First-principles data

We ran N12 on orthorhombic Zn5Ir6Al (Immm) and found that its DOS near EF (about ±0.4 eV) is 0.720 states/eV per atom.

When tetragonal P3Cl14Br (I4/m) is calculated with DFT-r2SCAN, the V/N is 26.4 A^3/atom.